When niobium diphosphide (P6/mmm) is calculated with HSEsol, the V/N is 14 Å3/atom.